First-principles data

the Al(C<sub>2</sub>H<sub>5</sub>)<sub>2</sub>I* fragmentation step giving Al(C<sub>2</sub>H<sub>5</sub>)I* + C<sub>2</sub>H<sub>5</sub>* on an Al<sub>3</sub>Sc(111) slab with an Al/Sc mixed termination was studied in harmonic transition-state theory on r²SCAN+rVV10//rev-vdW-DF2 (remark: the same calculation in rev-vdW-DF2 missed its lab check on barriers; an adsorbate has partly split), where its log10 k<sub>f</sub>(200 °C) in s⁻¹ equals 5.0, its log10 k<sub>f</sub>(300 °C) in s⁻¹ equals 6.2 and its log10 k<sub>f</sub>(400 °C) in s⁻¹ equals 7.1.
the reaction MoH2(EtCp)2* + O* → MoH2(cyclo[C(CHCH3)CHCHCHCH])(EtCp)* + OH* on Mo(110) was studied in harmonic transition-state theory on rev-vdW-DF2 (remark: this method missed its lab check on barriers), where its log10 k<sub>fwd</sub> (s⁻¹ per site, unit coverages) at 200 °C equals -0.9, its log10 k<sub>fwd</sub> (s⁻¹ per site, unit coverages) at 300 °C equals 1.4, its log10 k<sub>fwd</sub> (s⁻¹ per site, unit coverages) at 400 °C equals 3.0 and its log10 of the reverse rate coefficient in s⁻¹ per surface site at 300 °C, for unit coverages of the reacting species equals 4.9.
the surface reaction BCl<sub>2</sub>_ads → BCl_ads + Cl_ads on single-crystal Co(0001) was studied in harmonic transition-state theory on r²SCAN+rVV10//rev-vdW-DF2 (remark: the same calculation in rev-vdW-DF2 missed its lab check on barriers; the saddle has no imaginary mode on a rigid slab; the saddle is mainly another motion than the bond's breaking), where its log10 k<sub>f</sub>(200 °C) in s⁻¹ equals 12.4, its log10 k<sub>f</sub>(300 °C) in s⁻¹ equals 12.4, its log10 k<sub>f</sub>(400 °C) in s⁻¹ equals 12.3 and its log10 of the reverse rate coefficient in s⁻¹ per surface site at 300 °C, for unit coverages of the reacting species equals 4.2.
Within harmonic transition-state theory on r²SCAN+rVV10//rev-vdW-DF2, the conversion of adsorbed AlH(CH<sub>3</sub>)<sub>2</sub>Cl and adsorbed Ir(CO)<sub>3</sub> into adsorbed Ir(CH<sub>3</sub>)(CO)<sub>3</sub> and adsorbed AlH(CH<sub>3</sub>)Cl on Al/Ir-terminated IrAl(110) (remark: the same calculation in rev-vdW-DF2 missed its lab check on barriers; a bond is so stretched that an adsorbate may be little more than its pieces) is found to have a log10 k<sub>fwd</sub> (s⁻¹ per site, unit coverages) at 200 °C of -3.9, a log10 k<sub>fwd</sub> (s⁻¹ per site, unit coverages) at 300 °C of -0.8, a log10 k<sub>fwd</sub> (s⁻¹ per site, unit coverages) at 400 °C of 1.3 and a log10 of the reverse rate coefficient in s⁻¹ per surface site at 300 °C, for unit coverages of the reacting species of -2.9.
Within harmonic transition-state theory on rev-vdW-DF2, the surface reaction CH<sub>2</sub>C(CH)OH_ads → CH<sub>2</sub>C(CH)O_ads + H_ads on single-crystal Pt(111) (remark: this method missed its lab check on barriers) is found to have a log10 k<sub>f</sub>(200 °C) in s⁻¹ of 5.8, a log10 k<sub>f</sub>(300 °C) in s⁻¹ of 7.1, a log10 k<sub>f</sub>(400 °C) in s⁻¹ of 8.0 and a log10 of the reverse rate coefficient in s⁻¹ per surface site at 300 °C, for unit coverages of the reacting species of 7.4.
Within harmonic transition-state theory on optB88-vdW//rev-vdW-DF2, the reaction Al(acac)(CH3)* → Al(CH3)* + acac* on Rh(111) (acac: acetylacetonate) (remark: the same calculation in rev-vdW-DF2 missed its lab check on barriers) is found to have a log10 k<sub>f</sub>(200 °C) in s⁻¹ of -0.1, a log10 k<sub>f</sub>(300 °C) in s⁻¹ of 2.3, a log10 k<sub>f</sub>(400 °C) in s⁻¹ of 4.0 and a log10 of the reverse rate coefficient in s⁻¹ per surface site at 300 °C, for unit coverages of the reacting species of 10.6.
Within harmonic transition-state theory on rev-vdW-DF2, the reaction Co(CH2CHCH2)(CO)2* → Co(CH2CHCH2)(CO)* + CO* on Al/Co-terminated CoAl(110) (remark: this method missed its lab check on barriers; an earlier saddle may be higher) is found to have a log10 k<sub>f</sub>(200 °C) in s⁻¹ of 9.9, a log10 k<sub>f</sub>(300 °C) in s⁻¹ of 10.5, a log10 k<sub>f</sub>(400 °C) in s⁻¹ of 10.9 and a log10 of the reverse rate coefficient in s⁻¹ per surface site at 300 °C, for unit coverages of the reacting species of 9.0.
Within harmonic transition-state theory on optB88-vdW//rev-vdW-DF2, the elementary step CH<sub>3</sub>NCH* → CH<sub>3</sub>NC* + H* on the Si-terminated (011) surface of MnP-type RhSi (axes b < a < c) (remark: the same calculation in rev-vdW-DF2 missed its lab check on barriers) is found to have a log10 k<sub>f</sub>(200 °C) in s⁻¹ of 1.7, a log10 k<sub>f</sub>(300 °C) in s⁻¹ of 3.7, a log10 k<sub>f</sub>(400 °C) in s⁻¹ of 5.1 and a log10 of the reverse rate coefficient in s⁻¹ per surface site at 300 °C, for unit coverages of the reacting species of 7.8.